Simulation summary

[DFT (LDA)] BaCuSn in P-6m2: density of states within about 0.4 eV of the Fermi level = 0.735 states/eV per atom
[DFT (r2SCAN)] Mn2TaS6, As substitutional on S (next to 2 Mn and 1 Ta) in a sheet, 1/18 substitution: density of states within about 0.4 eV of the Fermi level = 0.309 states/eV per atom, spin polarisation near the Fermi level = -39.37 %, net spin moment of the cell = 15.31 μB, largest spin moment on one atom = 2.831 μB
[rVV10] VHfS4 in No. 164: density of states within about 0.4 eV of the Fermi level = 0.435 states/eV per atom, spin polarisation near the Fermi level = 80.70 %, largest spin moment on one atom = 1.121 μB
[r²SCAN+SOC] PtRu5 in No. 189: density of states within about 0.4 eV of the Fermi level = 0.901 states/eV per atom
[N12] Ga4PtIr3 in No. 123, Ge substitutional on Ga (14-fold site), 1/16 substitution: density of states within about 0.4 eV of the Fermi level = 0.269 states/eV per atom
[hybrid DFT (HSE06)] Al3La4O10 in No. 139, C substitutional on O (site 3 of 4), 10% C doping: density of states within about 0.4 eV of the Fermi level = 0.120 states/eV per atom
[r²SCAN+SOC] Au5Ti3 in No. 123: density of states within about 0.4 eV of the Fermi level = 0.650 states/eV per atom, largest spin moment on one atom = 0.697 μB, largest orbital moment on one atom, in size = 0.056 μB
[HSE12s] GaZnAu6Ba2 in No. 166, Si substitutional on Ga, 1/4 substitution: density of states within about 0.4 eV of the Fermi level = 0.378 states/eV per atom
[BEEF-vdW] SrCa8Pd6 in R-3, neutral Pd vacancy, 30-atom cell: density of states within about 0.4 eV of the Fermi level = 0.496 states/eV per atom
[DFT-PBEsol] Al3Cu2 in No. 164, Na substitutional on Al (11-fold site), 1/27 substitution: density of states within about 0.4 eV of the Fermi level = 0.263 states/eV per atom
[DFT (r2SCAN)] Hf3BSe3 in No. 11, neutral Se vacancy (5-fold site), 28-atom supercell: density of states within about 0.4 eV of the Fermi level = 0.293 states/eV per atom
[DFT-PBEsol] NiCr2B2 in No. 127, neutral Cr antisite on the Ni site, 40-atom supercell: density of states within about 0.4 eV of the Fermi level = 0.725 states/eV per atom
[HSEsol] V2AlC MAX phase in P63/mmc: density of states within about 0.4 eV of the Fermi level = 0.397 states/eV per atom
[DFT-PBEsol] AlNb3C in No. 63, neutral Nb vacancy (15-fold site), 30-atom supercell: density of states within about 0.4 eV of the Fermi level = 0.543 states/eV per atom
[hybrid DFT (HSE06)] Rh6SrAs4 in No. 187: density of states within about 0.4 eV of the Fermi level = 0.353 states/eV per atom
[DFT-PBEsol] orthorhombic TiNiSi in Pnma, neutral Ni-on-Ti antisite, 24-atom cell: density of states within about 0.4 eV of the Fermi level = 0.671 states/eV per atom
[DFT (r2SCAN)] Al5N4P in I-4m2: density of states within about 0.4 eV of the Fermi level = 0.045 states/eV per atom
[hybrid DFT (HSE06)] Al2Ru8TaZr5 in No. 10: density of states within about 0.4 eV of the Fermi level = 0.199 states/eV per atom
[r²SCAN+D3(BJ)] Ta7Se12 in C2/m: density of states within about 0.4 eV of the Fermi level = 0.458 states/eV per atom
[N12] C15 Co2Ti in No. 227: density of states within about 0.4 eV of the Fermi level = 1.431 states/eV per atom
[optB88-vdW] Ru3Pt3Ag4Cu4 in P-1: density of states within about 0.4 eV of the Fermi level = 0.740 states/eV per atom
[hybrid DFT (HSE06)] Al2Ga6N7P in No. 156, neutral P antisite on the N site (site 5 of 7), 48-atom supercell: density of states within about 0.4 eV of the Fermi level = 0.040 states/eV per atom
[DFT-PBEsol] Pt4Ta in No. 12, neutral Ta vacancy, 30-atom supercell (remark: doubtful: it relaxed to a cell whose proportions differ from the given one's by over 8%): density of states within about 0.4 eV of the Fermi level = 1.003 states/eV per atom
[r²SCAN-L] β1-trinickel silicide, Li substitutional on Ni, 1/24 substitution: density of states within about 0.4 eV of the Fermi level = 0.547 states/eV per atom
[DFT (r2SCAN)] GdAu2In in Fm-3m: density of states within about 0.4 eV of the Fermi level = 0.377 states/eV per atom, spin polarisation near the Fermi level = -11.76 %, largest spin moment on one atom = 6.828 μB
[rVV10] WTa3S6Te2 in No. 1, Se substitutional on S (next to 2 Ta and 1 W), 1/24 substitution: density of states within about 0.4 eV of the Fermi level = 0.539 states/eV per atom
[DFT-PBEsol] WUB4 in No. 65: density of states within about 0.4 eV of the Fermi level = 0.811 states/eV per atom, spin polarisation near the Fermi level = 7.38 %, largest spin moment on one atom = 0.301 μB
[DFT (r2SCAN)] Al3RhIr2Zr3 in No. 157, neutral Al antisite on the Zr site, 27-atom supercell: density of states within about 0.4 eV of the Fermi level = 0.529 states/eV per atom
[hybrid DFT (HSE06)] C49-titanium disilicide, Ga substitutional on Si (12-fold site), 1/36 substitution: density of states within about 0.4 eV of the Fermi level = 0.211 states/eV per atom
[WC] PtRu4 in No. 194: density of states within about 0.4 eV of the Fermi level = 0.947 states/eV per atom
[DFT (r2SCAN)] Al4Ca5 in No. 12, neutral Al vacancy (next to 2 Al), 36-atom supercell: density of states within about 0.4 eV of the Fermi level = 0.631 states/eV per atom
[N12] NiCu5Al6 in Cmmm, neutral Al vacancy (next to 6 Al, 6 Cu and 2 Ni), 36-atom cell: density of states within about 0.4 eV of the Fermi level = 0.211 states/eV per atom